Simulation summary

Crystal	Symmetry	Functional	Ionization potential (IP) [eV]
Cu4GeS4(010) surface	P21/c	r2SCAN	5.01